DFT (r2SCAN) gives Ir4CuAuZn6 (space group C2/m) an average bond length from Au to its 14 closest atoms of 2.791 Å and an average bond length from Cu to its 14 closest atoms of 2.780 Å.